{"formula": "BaMg7Zn5", "sg": "Imm2, no. 44", "xc": "DFT (r2SCAN)", "ΔEf [eV per atom]": -0.12}
{"formula": "MoCo2Rh", "sg": "Ama2", "xc": "DFT (r2SCAN)", "ΔEf [eV per atom]": 0.00}
{"formula": "In3Ti4Zr", "sg": "P4/mmm, no. 123", "xc": "DFT (r2SCAN)", "ΔEf [eV per atom]": -0.22}
{"formula": "CeClCu6O8", "sg": "Fm-3m, no. 225", "xc": "DFT (r2SCAN)", "ΔEf [eV per atom]": -1.32}
{"formula": "AuCs2F", "sg": "Pnma, no. 62", "xc": "r2SCAN+rVV10", "ΔEf [eV per atom]": -1.56}
{"formula": "C17H9ClO3", "sg": "P-1, no. 2", "xc": "r2SCAN+rVV10", "ΔEf [eV per atom]": -0.14}
{"formula": "Se4TeZr", "sg": "P2/m, no. 10", "xc": "r2SCAN+rVV10", "ΔEf [eV per atom]": -0.77}
{"formula": "Rh2GaAl", "sg": "P4/mmm", "xc": "DFT (r2SCAN)", "ΔEf [eV per atom]": -0.94}
{"formula": "CsAmS4", "sg": "P4/nbm", "xc": "r2SCAN+rVV10", "ΔEf [eV per atom]": -1.30}
{"formula": "CrF6H2Rb", "sg": "C2/c, no. 15", "xc": "r2SCAN+U+rVV10", "ΔEf [eV per atom]": -2.51}
{"formula": "FrHMnO10P3", "sg": "C2, no. 5", "xc": "r2SCAN+U", "ΔEf [eV per atom]": -2.32}
{"formula": "AsNbV", "sg": "Pnma, no. 62", "xc": "DFT (r2SCAN)", "ΔEf [eV per atom]": -0.64}